First-principles data

| compound | functional | remark | log10 of the forward rate constant in site⁻¹ s⁻¹ at 200 °C and unit coverages | log10 of the forward rate constant in site⁻¹ s⁻¹ at 300 °C and unit coverages | log10 of the forward rate constant in site⁻¹ s⁻¹ at 400 °C and unit coverages | log10 of the reverse reaction rate per site in s⁻¹ at unit coverages and 300 °C |
|---|---|---|---|---|---|---|
| cyclo[CH(O)CHCHCHCHCH]* + O* → cyclo[CCH(O)CHCHCHCH]* + OH* on Mo(111) | harmonic transition-state theory on rev-vdW-DF2 | this method missed its lab check on barriers | -1.9 | 0.8 | 2.6 | 3.6 |